Al4Ga2AuLa (P4/mmm) | TM | theoretical E_gap 0.00 eV